HfNi₃Zn₂(101̄0) (P3̄m1, #164), 7.2 Å thick film by HSE06 hybrid DFT -> N(E) within ~0.2 eV of E_F 0.428 states/eV per atom
MgCd₂Te₃(010) (Cc, #9), 20.6 Å thick film by PET-MAD-S 1.6 (machine-learned potential) -> surface energy σ 0.34 J m-2
SnGe5 (P63mc), P substituting for Ge (site 4 of 5), 1 in 40 by HSE06 hybrid DFT -> computed energy gap between occupied and unoccupied states 0.000 eV
BaMgAgGe₂(100) (I4̄m2, #119), 9.0 Å thick film by HISS+SOC (remark: doubtful: it includes the strain energy of another functional's geometry) -> surface energy σ 0.90 J m-2
HfPdCuSi₂(100) (I4̄m2, #119), 5.6 Å thick film by GGA-PBEsol -> N(E) within ~0.2 eV of E_F 0.786 states/eV per atom
MgScIr₄Ga₂ (P4/mmm, #123), Ir(Ga) (q = 0) defect (site 1 of 2), 32-atom simulation cell, with respect to the elemental phases by DFT-LDA (remark: doubtful: it includes the strain energy of another functional's geometry) -> energy of formation 3.00 eV
Sc₃GaAl₂P₆ (C222, #21) by TASK -> harmonic mean of the directional hole effective masses 0.672 m_e
L21 TaCo₂Al, La(Ta) defect, site fraction 1/8 by PET-OMat-S (machine-learned potential) -> energy of substitution 1.89 eV
Zr₂Co₂Cu(101) (P4/mbm, #127), 12.2 Å thick film by optB88-vdW -> N(E) within ~0.2 eV of E_F 0.904 states/eV per atom
Y4ScSe4 (I4/m), (110) surface, 6.2 Å film by GGA-PBEsol -> N(E) within ~0.2 eV of E_F 0.954 states/eV per atom
Ti4TaAl5 (P4/mmm), (101) surface, 8.3 Å film by r2SCAN meta-GGA -> mean nearest-neighbor separation 2.725 angstrom, slab thickness d between the centres of the outermost atoms 7.597 angstrom, shortest nearest-neighbor distance 2.632 angstrom
SrCuGe₂ (P2₁/m, #11) by GGA-PBEsol -> cell length a 4.412 angstrom, unit-cell parameter b 4.120 angstrom, lattice constant c 9.130 angstrom, ρ 6.114 g/cc, mean nearest-neighbor separation 2.631 angstrom, avg. distance from Ge to its 3 NNs 2.481 angstrom
V₅MoFe₂ (I4/mmm, #139) by r2SCAN meta-GGA -> cell length a 5.866 angstrom, lattice constant c 5.844 angstrom
TiNb₂Ge₆ (C222, #21) by GGA-PBEsol -> N(E) within ~0.4 eV of E_F 0.326 states/eV per atom, VRH shear modulus G 115.4 GPa, polycrystalline Young's modulus (Hill) 275.3 GPa, Poisson's ratio (Hill) 0.193, longitudinal wave speed c_L in a polycrystal 6.214 km/s, polycrystalline transverse sound velocity 3.832 km/s
WMoSi4C6 (P3m1) by r²SCAN+SOC -> N(E) within ~0.4 eV of E_F 0.289 states/eV per atom
ZrPdSn(101̄0) (P6₃/mmc, #194), 12.1 Å thick film by r²SCAN+D3(BJ) -> vacuum work function 4.77 eV